According to rMS-RPBEl, a neutral Al-on-Sb antisite in Al5P4Sb (I-4) (40-atom cell, from the pure elements) (remark: doubtful: it includes the strain energy of another functional's geometry) has a ΔEf of 3.01 eV.